DFT results

monoclinic HfO2 (P21/c), interstitial Ta, net spin 1 μB at charge 0 and 0 μB at charge -1 by r²SCAN (remark: the host also self-traps holes; such energies were too low in their lab check) → vertical PL energy, valence band hole captured by the defect at q = -1 3.64 eV
beta-Ga2O3 (C2/m), Va_O defect, O sublattice position coordinated by 4 Ga atoms, mean separation 2.01 Å, total spin magnetization 0 μB (charge state +2), 1 μB (charge state +1), metastable state of the +1 defect by HISS (remark: one charge is never the lowest (negative U); the host also self-traps holes; such values missed their lab check) → vertical PL energy, valence band hole captured by the defect at q = +1 3.43 eV